DFT results

Compound  System  Functional  Remark  Result
non-crystalline In–Ga–Zn oxide with [In]:[Ga]:[Zn] = 5:1:3  Zn atom (bonded to 4 O at 1.94 to 2.01 Å), defect-free, quenched sample 4  HSE06 on r2SCAN geometries  such values missed their lab check; a learned potential made the glass  ⁶⁷Zn C_Q 15.6 MHz
amorphous In-Ga-Zn oxide (In:Ga:Zn = 1:4:1)  Zn atom (bonded to 4 O and 1 H; to 4 O without the defect; 1.77 Å from the defect) at an O vacancy holding two H (charge 0; as two H on metals; the missing O was bonded to 3 Ga; nearest metals Ga at 1.8 Å, Ga at 2.0 Å, Ga at 2.4 Å, Ga at 2.8 Å and Zn at 3.2 Å)  HSE06 on r2SCAN geometries  such values missed their lab check; a learned potential made the glass  ⁶⁷Zn C_Q 15.4 MHz
non-crystalline In–Ga–Zn oxide with [In]:[Ga]:[Zn] = 1:2:1  Zn atom (bonded to 4 O; to 5 O without the defect; 2.38 Å from the defect) at an O vacancy holding one H (charge +1; as H on metal; the missing O was bonded to 1 In, 2 Ga and 1 Zn; nearest metals Ga at 1.8 Å, Ga at 2.1 Å, In at 2.2 Å, Zn at 2.4 Å and Zn at 3.6 Å)  HSE06 on r2SCAN geometries  such values missed their lab check; a learned potential made the glass  ⁶⁷Zn C_Q 25.5 MHz
non-crystalline In–Ga–Zn oxide with [In]:[Ga]:[Zn] = 1:1:2  Zn atom (bonded to 4 O at 1.90 to 2.09 Å), defect-free, quenched sample 3  HSE06 on r2SCAN geometries  such values missed their lab check; a learned potential made the glass  ⁶⁷Zn C_Q 28.2 MHz
amorphous-phase InGaZnO4  Zn atom (bonded to 4 O at 1.91 to 2.11 Å), defect-free, quenched sample 2  DFT-r2SCAN  such values missed their lab check; a learned potential made the glass  ⁶⁷Zn C_Q -23.4 MHz; EFG tensor asymmetry 0.81
gallium zinc oxide (amorphous, 1 Ga per 5 Zn)  Zn atom (bonded to 4 O; 3.85 Å from the defect) at an O vacancy (charge 0; the missing O was bonded to 1 Ga and 2 Zn; nearest metals Ga at 1.6 Å, Zn at 1.6 Å, Zn at 1.7 Å, Zn at 3.2 Å and Ga at 3.3 Å)  LAK on r2SCAN geometries  such values missed their lab check; a learned potential made the glass  ⁶⁷Zn C_Q -17.6 MHz
gallium zinc oxide (amorphous, 1 Ga per 2 Zn)  Zn atom (bonded to 4 O; 3.44 Å from the defect) at interstitial H (charge -1; as H on metal; nearest metals Ga at 1.5 Å, Zn at 2.2 Å, Zn at 2.3 Å, Zn at 2.9 Å and Zn at 3.4 Å)  LAK on r2SCAN geometries  such values missed their lab check; a learned potential made the glass; usually not the lowest form at this charge  ⁶⁷Zn C_Q 40.7 MHz
non-crystalline In–Ga–Zn oxide with [In]:[Ga]:[Zn] = 3:1:1  Zn atom (bonded to 4 O at 1.92 to 2.01 Å), defect-free, quenched sample 4  DFT-r2SCAN  such values missed their lab check; a learned potential made the glass  ⁶⁷Zn C_Q -18.1 MHz; EFG tensor asymmetry 0.81
non-crystalline In–Ga–Zn oxide with [In]:[Ga]:[Zn] = 1:1:4  Zn atom (bonded to 4 O; 3.93 Å from the defect) at an O vacancy (charge 0; the missing O was bonded to 1 Ga and 2 Zn; nearest metals Ga at 1.5 Å, Zn at 1.7 Å, Zn at 1.7 Å, Zn at 3.4 Å and Zn at 3.4 Å)  LAK on r2SCAN geometries  such values missed their lab check; a learned potential made the glass  ⁶⁷Zn C_Q -19.4 MHz
indium zinc oxide (amorphous, 1 In per 3 Zn)  Zn atom (bonded to 4 O; 3.95 Å from the defect) at an O vacancy (charge +2; the missing O was bonded to 2 In and 2 Zn; nearest metals In at 2.2 Å, Zn at 2.5 Å, Zn at 2.5 Å, In at 2.7 Å and In at 3.2 Å)  HSE06 on r2SCAN geometries  such values missed their lab check; a learned potential made the glass; the sign means little, as η is near 1  ⁶⁷Zn C_Q 8.8 MHz
non-crystalline In–Ga–Zn oxide with [In]:[Ga]:[Zn] = 1:3:6  Zn atom (bonded to 4 O at 1.91 to 1.98 Å), defect-free, quenched sample 1  LAK on r2SCAN geometries  such values missed their lab check; a learned potential made the glass  ⁶⁷Zn C_Q -14.8 MHz
indium zinc oxide (amorphous, 2 In per 1 Zn)  Zn atom (bonded to 4 O; 2.76 Å from the defect) (the lower in coupling of 2 such) at an O vacancy holding two H (charge +2; as one H on metal and a hydroxyl; the missing O was bonded to 2 In and 2 Zn; nearest metals In at 2.0 Å, Zn at 2.1 Å, In at 2.7 Å, Zn at 3.3 Å and Zn at 3.4 Å)  LAK on r2SCAN geometries  such values missed their lab check; a learned potential made the glass  ⁶⁷Zn C_Q -32.3 MHz
amorphous In-Ga-Zn oxide (In:Ga:Zn = 4:2:3)  Zn atom (bonded to 4 O at 1.93 to 2.00 Å), defect-free, quenched sample 6  DFT-r2SCAN  such values missed their lab check; a learned potential made the glass  ⁶⁷Zn C_Q 14.0 MHz; EFG tensor asymmetry 0.76
non-crystalline In–Ga–Zn oxide with [In]:[Ga]:[Zn] = 2:1:1  Zn atom (bonded to 4 O; 2.72 Å from the defect) at an O vacancy holding one H (charge -1; as H on metal; the missing O was bonded to 2 In and 1 Ga; nearest metals In at 1.9 Å, Ga at 2.1 Å, In at 2.3 Å, Zn at 2.7 Å and Zn at 3.2 Å)  DFT-r2SCAN  such values missed their lab check; a learned potential made the glass; it may ionize in a larger cell; metals trap two of the electrons, and in HSE06 such forms are almost never as stable as charge +1  ⁶⁷Zn C_Q -23.0 MHz; EFG tensor asymmetry 0.64
non-crystalline In–Ga–Zn oxide with [In]:[Ga]:[Zn] = 4:1:1  Zn atom (bonded to 5 O; 3.68 Å from the defect) at interstitial H (charge +1; as a hydroxyl; nearest metals Ga at 2.4 Å, In at 2.6 Å, In at 2.6 Å, In at 2.9 Å and Ga at 3.2 Å)  HSE06 on r2SCAN geometries  such values missed their lab check; a learned potential made the glass  ⁶⁷Zn C_Q -27.5 MHz
non-crystalline In–Ga–Zn oxide with [In]:[Ga]:[Zn] = 3:2:1  Zn atom (bonded to 4 O at 2.03 to 2.11 Å), defect-free, quenched sample 2  r2SCAN with semicore states  such values missed their lab check; a learned potential made the glass  ⁶⁷Zn C_Q 15.6 MHz